Calculated properties

Calculations on Ni5Pd3Ag2Cu2In4 (space group Cm) with PBEsol yield a mean interatomic distance between nickel and its 12 nearest neighbouring atoms of 2.711 Å and a mean interatomic distance between palladium and its 12 nearest neighbouring atoms of 2.733 Å.